DFT results

When Na3Ag3Sb2 (R-3m, rhombohedral) (ε_[0001] = +1%, uniaxial) is calculated with HSE06 hybrid DFT, the mean ε_trans is -0.209 %.

When Co2AgAl (P3m1, trigonal) (ε_[1-100] = -1%, uniaxial) is calculated with r2SCAN meta-GGA, the mean ε_trans is 0.347 %.

When CoNi5 (P4/mmm, tetragonal) (ε_[110] = +0.8%, uniaxial) is calculated with r2SCAN meta-GGA, the mean ε_trans is -0.297 %.

When PbAt2 (P63mc) (+2.4% uniaxial strain along [11-20]) is calculated with r²SCAN+rVV10, the mean ε_trans is -0.781 %.

When Ba5Ta4O15 (P-3m1) (+1.6% uniaxial strain along [1-100]) is calculated with HSE06 hybrid DFT, the mean ε_trans is -0.420 %.

When LuCo2Ge2 (I4/mmm, tetragonal) (ε_[001] = -3%, uniaxial) is calculated with r2SCAN meta-GGA, the mean ε_trans is 1.023 %.

When FeCu4S4 (I-42m, tetragonal) (ε_[001] = +1%, uniaxial) is calculated with r2SCAN meta-GGA, the mean ε_trans is -0.373 %.

When hcp Co (P63/mmc, hexagonal) (ε_[1-100] = +2%, uniaxial) is calculated with GGA-PBEsol, the mean ε_trans is -0.533 %.

When Cu2CdGeTe4 (I-42m, tetragonal) (ε_[001] = -1.6%, uniaxial) is calculated with r2SCAN meta-GGA, the mean ε_trans is 0.602 %.

We ran r2SCAN meta-GGA on lonsdaleite Ge (ε_[1-100] = -3%, uniaxial) and found that its mean ε_trans is 0.561 %.

When Bi4As2Se3 (P-3m1, trigonal) (ε_[1-100] = -2%, uniaxial) is calculated with HSE06+D3, the mean ε_trans is 0.617 %.

When chalcopyrite CuGaS2 (ε_[110] = -2%, uniaxial) is calculated with HSE06 hybrid DFT, the mean ε_trans is 0.566 %.

When Mg3Pb4S7 (R-3m, rhombohedral) (ε_[0001] = +1.5%, uniaxial) is calculated with r2SCAN meta-GGA, the mean ε_trans is -0.481 %.

We ran r2SCAN meta-GGA on MgZnO2 (P-6m2, hexagonal) (ε_[1-100] = +1.6%, uniaxial) and found that its mean ε_trans is -0.625 %.

When SnS2 (R-3m, rhombohedral) (ε_[1-100] = +4.5%, uniaxial) is calculated with r²SCAN+D3(BJ), the mean ε_trans is -1.171 %.

When In2Al2P3As (P-4m2, tetragonal) (ε_[110] = +1.5%, uniaxial) is calculated with HSE06 hybrid DFT, the mean ε_trans is -0.501 %.

We ran HSE06 hybrid DFT on Y2Sc2AlN5 (R3m) (+2% uniaxial strain along [1-100]) and found that its mean ε_trans is -0.478 %.

We ran r2SCAN meta-GGA on CdInPS (R3m) (-1.2% uniaxial strain along [0001]) and found that its mean ε_trans is 0.318 %.

We ran r2SCAN meta-GGA on 3R β-CuCNS (R3m) (+2% uniaxial strain along [11-20]) and found that its mean ε_trans is -0.599 %.

We ran HSE06 hybrid DFT on Sr3SSe2 (P-3m1, trigonal) (ε_[1-100] = +0.5%, uniaxial) and found that its mean ε_trans is -0.126 %.

We ran HSE06 hybrid DFT on MgAl2TiO6 (R3, rhombohedral) (ε_[0001] = -2.4%, uniaxial) and found that its mean ε_trans is 0.477 %.

When Pb3CdS2Se2 (R3m, rhombohedral) (ε_[11-20] = -1.5%, uniaxial) is calculated with HSE06 hybrid DFT, the mean ε_trans is 0.558 %.

We ran r2SCAN meta-GGA on SrRuO3 (I4/mcm, tetragonal) (ε_[001] = -2%, uniaxial) and found that its mean ε_trans is 0.630 %.

When 1T-NbTe2 (ε_[11-20] = +1.5%, uniaxial) is calculated with r²SCAN+D3(BJ), the mean ε_trans is -0.389 %.

We ran HSE06 hybrid DFT on In2Al2SbAs3 (P-4m2, tetragonal) (ε_[001] = +0.75%, uniaxial) and found that its mean ε_trans is -0.243 %.

We ran r2SCAN meta-GGA on InAl2P3 (I-4m2) (+2% uniaxial strain along [001]) and found that its mean ε_trans is -0.651 %.

When wurtzite CdS (P63mc) (-1.5% uniaxial strain along [1-100]) is calculated with r2SCAN meta-GGA, the mean ε_trans is 0.551 %.

When NaLi2MoF6 (R-3) (+1.5% uniaxial strain along [0001]) is calculated with HSE06 hybrid DFT, the mean ε_trans is -0.470 %.

We ran r²SCAN+D3(BJ) on BiSbAs2 (R3m, rhombohedral) (ε_[1-100] = -0.5%, uniaxial) and found that its mean ε_trans is 0.173 %.

We ran r2SCAN meta-GGA on Mg3N2 (R-3c, rhombohedral) (ε_[0001] = +1%, uniaxial) and found that its mean ε_trans is -0.178 %.

When δ-Sb2Te (ε_[1-100] = +0.8%, uniaxial) is calculated with r²SCAN+D3(BJ), the mean ε_trans is -0.348 %.

When HgZn4STe4 (R3m, rhombohedral) (ε_[1-100] = +0.5%, uniaxial) is calculated with r2SCAN meta-GGA, the mean ε_trans is -0.149 %.